DFT results

strontium calcium gold silicide (SrCaAuSi3) (space group Fmmm, #69) by r2SCAN meta-GGA -> E_form -0.68 eV per atom
lanthanum tin antimonide (LaSn2Sb) (space group P4/mmm, #123) by r2SCAN+rVV10 -> elastic stiffness constant C11 87.0 GPa, elastic stiffness constant C12 58.2 GPa, elastic stiffness constant C13 49.3 GPa, elastic stiffness constant C33 69.1 GPa, elastic stiffness constant C44 25.1 GPa, elastic stiffness constant C66 47.7 GPa
ZrNbFe4 intermetallic (space group F-43m, #216) by r2SCAN meta-GGA -> imaginary part of the interband dielectric function at 3 eV 18, imaginary part of the interband dielectric function at 5 eV 9.7
Sr3Mn2CmO8 (space group Amm2) by r2SCAN+U -> theoretical band-gap energy (incl. SOC) 0.00 eV